Q: What does DFT (r2SCAN) give for Al6Co5Mn [P4/mmm, #123]?
A: The net moment is 0.16 μB/atom.